Simulation summary

With MS-PBEl, we obtain for a Sb-for-As substitution in AlGaNAs (space group No. 17) (1 in 8) a density of states N(E) averaged over approximately EF ± 0.4 eV of 0.152 states/eV per atom.

With HSE06+D3(BJ), we obtain for a neutral Se vacancy (site 2 of 5) in Pt3HfSe5Te3 (space group No. 156) (36-atom cell, from the pure elements) (remark: doubtful: it includes the strain energy of another functional's geometry) an energy of formation of 2.5 eV.

Calculations on a neutral Si antisite on the Ge site (next to 1 Si and 3 Sn) in SnGe4Si9 (space group No. 160) (42-atom cell, from the pure elements) with DFT (PBEsol) yield an energy of formation of 0.0 eV.

With vdW-DF-cx, we obtain for face-centered cubic Au a density of states N(E) averaged over approximately EF ± 0.4 eV of 0.291 states/eV per atom.